DFT results

At the TPSS level, SnSi2N4 (space group P21/m) shows a m_e* of 0.39 m_0.
At the DFT (PBEsol) level, Tl replacing Al (Tl_Al) in Al4Ag8Y (space group C2/m) (1/8 substitution) shows a lattice parameter along the a axis of 10.69 Å, a b-axis length of 9.224 Å, a lattice parameter c of 5.353 Å, a ⟨d_NN⟩ (dopant site, 10-fold coordination) of 2.825 Å and a ΔV_atom/V_atom of 2.372 %.
According to DFT (PBEsol), a neutral Al vacancy (5-fold site) in La2Zn4Al3Si (space group P-4m2) (40-atom cell) has a N(E) within ~0.4 eV of E_F of 0.334 states/eV per atom.
At the r2SCAN meta-GGA level, the (10-10) surface of Ti3Al (space group P63/mmc) (4.9 Å film) shows a surface energy γ of 2.2 J/m2.
At the HSE03 level, the (11-20) surface plane of ScSH (space group P-6m2) (6.9 Å slab) shows a computed band-gap energy of 2.2 eV.
At the optB88-vdW level, the (110) surface plane of InNb8 (space group I4/mmm) (6.9 Å slab) shows a N(E) within ~0.2 eV of E_F of 1.408 states/eV per atom.
At the optB86b-vdW level, Sb replacing Sc (Sb_Sc) in discandium carbide (Sc2C) (space group P-3m1) (1/18 substitution) shows a N(E) within ~0.4 eV of E_F of 0.795 states/eV per atom.
At the HSE06 hybrid DFT level, the (11-20) surface plane of Mg2SrP2 (space group P-3m1) (6.4 Å slab) shows a mean nearest-neighbour distance of 2.639 Å, a slab thickness d between the centres of the outermost atoms of 4.358 Å and a shortest nearest-neighbor distance of 2.515 Å.